Compound, Symmetry, Method, G_Hill [GPa], Isotropic Young's modulus in the Voigt–Reuss–Hill (VRH) scheme [GPa], Highest Γ-point phonon frequency of the simulation cell [cm-1], Formation energy referenced to the Pm-3m phases of VIr3 and VRh3 [meV per atom], Hill-averaged Poisson ratio, Polycrystalline longitudinal elastic wave velocity vl [km/s]
Rh5IrV2, #139, PET-OMAD-S (machine-learned potential), 172.2, 428.1, 277.6, -3.343, 0.243, 6.334